Calculated properties

Formula	Symmetry	Functional	Average distance from Pb to its 6 nearest neighbors [Å]	Average distance from Sn to its 6 nearest neighbors [Å]
Cs4Sn3PbI12	Pm	GGA-PBE	3.284	3.245
Ba₄O₈PbSn	P2/m	GGA-PBE	2.281	2.204
MgPb₂Se₃Sn₂Te₂	Cm	GGA-PBE	3.161	3.121